At the optB88-vdW//rev-vdW-DF2 level, Co(CH2CHCH)/CoAl(110) with mixed Al/Co termination (remark: the same calculation in rev-vdW-DF2 missed its lab check) shows a formation energy (against Co(s), CH4(g) and H2(g)) of 3.69 eV.
According to rev-vdW-DF2, CNH2/NiAl(110) with mixed Al/Ni termination (remark: this method missed its lab check) has a formation energy (against CH4(g), NH3(g) and H2(g)) of 1.87 eV.